First-principles data

- Ni9O10 (C2/m): r²SCAN+U states at Fermi level 0.23 per eV per atom